Computed values

crystal; case; theory; remark; oxygen-17 quadrupolar coupling C_Q [MHz]
non-crystalline InGaZnO₄ formed by cooling at 3 kelvin per picosecond; O atom (bonded to 2 In and 2 Zn at 2.00 to 2.24 Å), pristine structure from quench run 4; r2SCAN with semicore states; "such values missed their lab check; a learned potential made the glass"; -1.95